Calculated properties

| crystal | system | functional | remark | result |
|---|---|---|---|---|
| an O vacancy with 2 N in place of 2 O beside it near the interface of amorphous Al2O3 on amorphous InGaZnO4 | 0.2 Å into the amorphous InGaZnO4 from interface 1 | HSE06 | one site in one model; includes a wider rearrangement of the stack; an unsure charge correction; this method missed its lab check | (+4/0) charge transition level above the VBM of amorphous InGaZnO4 2.58 eV |
| V_O + 2 H near the a-SiO2/a-InGaZnO4 interface | z = 6.4 Å into amorphous InGaZnO4, with z = 0 at interface 1 | r2SCAN | one site in one model; a metastable level in HSE06; the glass itself may hold the carrier; the passivant doesn't stay bonded at the defect; an unsure charge correction; its depth differs with its charge; the same calculation in HSE06 missed its lab check | (+3/+2) charge transition level above the VBM of amorphous InGaZnO4 0.58 eV |
| interstitial O near the interface of amorphous HfO2 on amorphous InGaZnO4 | 1.4 Å into the amorphous InGaZnO4 from interface 1, bonded to 1 O at charge +2, bonded to 1 Ga + 3 Zn at charge -2 | TASK | one site in one model; a metastable level in HSE06; includes a wider rearrangement of the stack; the defect moves or rebonds away from this site; the same calculation in HSE06 missed its lab check | (0/-1) charge transition level above the VBM of amorphous InGaZnO4 1.26 eV |